{"compound": "PbZrO₄", "space_group": "P2/c", "method": "r²SCAN", "calculated density [g/cm3]": 7.64, "formation energy with respect to competing phases [meV per atom]": 35, "cohesive energy of the solid [eV atom⁻¹]": 5.63}
{"compound": "SiC", "space_group": "Pbam", "method": "r²SCAN", "calculated density [g/cm3]": 3.20, "formation energy with respect to competing phases [meV per atom]": 32, "cohesive energy of the solid [eV atom⁻¹]": 6.40, "experiment": "SiC (phase not stated): density = 3.17 g/cm³ (298 K, synthetic), cohesive energy = 1180 kJ/mol"}
{"compound": "ZrRh2SnSb2", "space_group": "P-4m2", "method": "r2SCAN+rVV10", "calculated density [g/cm3]": 8.65, "formation energy with respect to competing phases [meV per atom]": 78, "cohesive energy of the solid [eV atom⁻¹]": 5.17, "electronic density of states at the Fermi level N(E_F) [per eV per atom]": 0.13}
{"compound": "Ba₂Zr₂Al₇Bi", "space_group": "P3̄m1", "method": "PBEsol", "calculated density [g/cm3]": 4.64, "formation energy with respect to competing phases [meV per atom]": 160, "electronic density of states at the Fermi level N(E_F) [per eV per atom]": 0.37}